DFT results

[LAK + Boltzmann transport with a constant mean free path] LiAu₃ [Pm3̄m], r2SCAN structure (remark: not checked against measurements): transverse orbital magnetoresistance Δρ/ρ at Bλ = 100 T nm (averaged over three axes) = 2.8 %, transverse orbital magnetoresistance Δρ/ρ at Bλ = 1000 T nm (averaged over three axes) = 56 %, three-axis-averaged longitudinal orbital magnetoresistance at Bλ = 100 T·nm = 0.80 %, three-axis-averaged longitudinal orbital magnetoresistance at Bλ = 1000 T·nm = 17 %
[r2SCAN + Boltzmann transport with a constant mean free path] NaPd₃Si₂ [Imm2], r2SCAN structure, axes c < a < b (remark: not checked against measurements): transverse orbital magnetoresistance Δρ/ρ at Bλ = 100 T nm (averaged over three axes) = 1.9 %, transverse orbital magnetoresistance Δρ/ρ at Bλ = 1000 T nm (averaged over three axes) = 58 %, three-axis-averaged longitudinal orbital magnetoresistance at Bλ = 100 T·nm = 0.72 %, three-axis-averaged longitudinal orbital magnetoresistance at Bλ = 1000 T·nm = 13 %
[r2SCAN with spin–orbit coupling + Boltzmann transport with a constant mean free path] HfNi3 [R-3m], r2SCAN structure (remark: not checked against measurements): transverse orbital magnetoresistance Δρ/ρ at Bλ = 100 T nm (averaged over three axes) = 1.0 %, transverse orbital magnetoresistance Δρ/ρ at Bλ = 1000 T nm (averaged over three axes) = 41 %, three-axis-averaged longitudinal orbital magnetoresistance at Bλ = 100 T·nm = 0.41 %, three-axis-averaged longitudinal orbital magnetoresistance at Bλ = 1000 T·nm = 12 %
[HSE06 + Boltzmann transport with a constant mean free path] SnMo₆S₈ [R3̄], r2SCAN structure (remark: not checked against measurements): transverse orbital magnetoresistance Δρ/ρ at Bλ = 100 T nm (averaged over three axes) = 1.9 %, transverse orbital magnetoresistance Δρ/ρ at Bλ = 1000 T nm (averaged over three axes) = 57 %, three-axis-averaged longitudinal orbital magnetoresistance at Bλ = 100 T·nm = 0.99 %, three-axis-averaged longitudinal orbital magnetoresistance at Bλ = 1000 T·nm = 20 %
[HSE06 + Boltzmann transport with a constant mean free path] SrPdIn₄ [Cmcm], r2SCAN structure, axes a < c < b (remark: not checked against measurements): transverse orbital magnetoresistance Δρ/ρ at Bλ = 100 T nm (averaged over three axes) = 3.8 %, transverse orbital magnetoresistance Δρ/ρ at Bλ = 1000 T nm (averaged over three axes) = 72 %, three-axis-averaged longitudinal orbital magnetoresistance at Bλ = 100 T·nm = 1.5 %, three-axis-averaged longitudinal orbital magnetoresistance at Bλ = 1000 T·nm = 22 %
[LAK + Boltzmann transport with a constant mean free path] Rh₃P₂ [P4̄m2], r2SCAN structure (remark: not checked against measurements; the lattice has imaginary phonons at 295 K in one or more functionals): transverse orbital magnetoresistance Δρ/ρ at Bλ = 100 T nm (averaged over three axes) = 0.56 %, transverse orbital magnetoresistance Δρ/ρ at Bλ = 1000 T nm (averaged over three axes) = 23 %, three-axis-averaged longitudinal orbital magnetoresistance at Bλ = 100 T·nm = 0.24 %, three-axis-averaged longitudinal orbital magnetoresistance at Bλ = 1000 T·nm = 9.8 %
[LAK + Boltzmann transport with a constant mean free path] Ta₂N [P3̄m1], r2SCAN structure (remark: not checked against measurements): transverse orbital magnetoresistance Δρ/ρ at Bλ = 100 T nm (averaged over three axes) = 1.5 %, transverse orbital magnetoresistance Δρ/ρ at Bλ = 1000 T nm (averaged over three axes) = 32 %, three-axis-averaged longitudinal orbital magnetoresistance at Bλ = 100 T·nm = 0.66 %, three-axis-averaged longitudinal orbital magnetoresistance at Bλ = 1000 T·nm = 15 %
[r2SCAN with spin–orbit coupling + Boltzmann transport with a constant mean free path] Lu₅Si₃C [P6₃/mcm], r2SCAN structure (remark: not checked against measurements): transverse orbital magnetoresistance Δρ/ρ at Bλ = 100 T nm (averaged over three axes) = 2.6 %, transverse orbital magnetoresistance Δρ/ρ at Bλ = 1000 T nm (averaged over three axes) = 51 %, three-axis-averaged longitudinal orbital magnetoresistance at Bλ = 100 T·nm = 0.98 %, three-axis-averaged longitudinal orbital magnetoresistance at Bλ = 1000 T·nm = 15 %
[LAK + Boltzmann transport with a constant mean free path] TaNi2Te2 [Pnma], r2SCAN structure, axes b < a < c (remark: not checked against measurements; without dispersion, so weakly bound layers or chains may lie too far apart): transverse orbital magnetoresistance Δρ/ρ at Bλ = 100 T nm (averaged over three axes) = 1.1 %, transverse orbital magnetoresistance Δρ/ρ at Bλ = 1000 T nm (averaged over three axes) = 48 %, three-axis-averaged longitudinal orbital magnetoresistance at Bλ = 100 T·nm = 0.64 %, three-axis-averaged longitudinal orbital magnetoresistance at Bλ = 1000 T·nm = 13 %
[LAK + Boltzmann transport with a constant mean free path] Nb2Te3 [C2/m], r2SCAN structure, axes b < c < a (remark: not checked against measurements; without dispersion, so weakly bound layers or chains may lie too far apart): transverse orbital magnetoresistance Δρ/ρ at Bλ = 100 T nm (averaged over three axes) = 3.9 %, transverse orbital magnetoresistance Δρ/ρ at Bλ = 1000 T nm (averaged over three axes) = 92 %, three-axis-averaged longitudinal orbital magnetoresistance at Bλ = 100 T·nm = 2.4 %, three-axis-averaged longitudinal orbital magnetoresistance at Bλ = 1000 T·nm = 41 %
[PBEsol + Boltzmann transport with a constant mean free path] Li₂Sb [P6̄2c], r2SCAN structure (remark: not checked against measurements): transverse orbital magnetoresistance Δρ/ρ at Bλ = 100 T nm (averaged over three axes) = 1.8 %, transverse orbital magnetoresistance Δρ/ρ at Bλ = 1000 T nm (averaged over three axes) = 50 %, three-axis-averaged longitudinal orbital magnetoresistance at Bλ = 100 T·nm = 0.85 %, three-axis-averaged longitudinal orbital magnetoresistance at Bλ = 1000 T·nm = 20 %
[HSE06 + Boltzmann transport with a constant mean free path] YCo₂B₂ [I4/mmm], r2SCAN structure (remark: not checked against measurements): transverse orbital magnetoresistance Δρ/ρ at Bλ = 100 T nm (averaged over three axes) = 0.30 %, transverse orbital magnetoresistance Δρ/ρ at Bλ = 1000 T nm (averaged over three axes) = 11 %, three-axis-averaged longitudinal orbital magnetoresistance at Bλ = 100 T·nm = 0.10 %, three-axis-averaged longitudinal orbital magnetoresistance at Bλ = 1000 T·nm = 2.6 %
[LAK + Boltzmann transport with a constant mean free path] Ba₅Sn₃ [I4/mcm], r2SCAN structure (remark: not checked against measurements; its Fermi surface is small, so slight doping could change this greatly): transverse orbital magnetoresistance Δρ/ρ at Bλ = 100 T nm (averaged over three axes) = 2.7 %, transverse orbital magnetoresistance Δρ/ρ at Bλ = 1000 T nm (averaged over three axes) = 120 %, three-axis-averaged longitudinal orbital magnetoresistance at Bλ = 100 T·nm = 0.25 %, three-axis-averaged longitudinal orbital magnetoresistance at Bλ = 1000 T·nm = 3.0 %
[r2SCAN + Boltzmann transport with a constant mean free path] Rh₂B [Pnma], r2SCAN structure, axes b < a < c (remark: not checked against measurements): transverse orbital magnetoresistance Δρ/ρ at Bλ = 100 T nm (averaged over three axes) = 2.6 %, transverse orbital magnetoresistance Δρ/ρ at Bλ = 1000 T nm (averaged over three axes) = 53 %, three-axis-averaged longitudinal orbital magnetoresistance at Bλ = 100 T·nm = 1.2 %, three-axis-averaged longitudinal orbital magnetoresistance at Bλ = 1000 T·nm = 18 %
[HSE06 + Boltzmann transport with a constant mean free path] Pd₂In [Pnma], r2SCAN structure, axes b < a < c (remark: not checked against measurements): transverse orbital magnetoresistance Δρ/ρ at Bλ = 100 T nm (averaged over three axes) = 2.8 %, transverse orbital magnetoresistance Δρ/ρ at Bλ = 1000 T nm (averaged over three axes) = 53 %, three-axis-averaged longitudinal orbital magnetoresistance at Bλ = 100 T·nm = 2.0 %, three-axis-averaged longitudinal orbital magnetoresistance at Bλ = 1000 T·nm = 33 %
[PBEsol + Boltzmann transport with a constant mean free path] eta-MgZn₂ [P6₃/mmc], r2SCAN structure (remark: not checked against measurements): transverse orbital magnetoresistance Δρ/ρ at Bλ = 100 T nm (averaged over three axes) = 4.5 %, transverse orbital magnetoresistance Δρ/ρ at Bλ = 1000 T nm (averaged over three axes) = 110 %, three-axis-averaged longitudinal orbital magnetoresistance at Bλ = 100 T·nm = 1.9 %, three-axis-averaged longitudinal orbital magnetoresistance at Bλ = 1000 T·nm = 29 %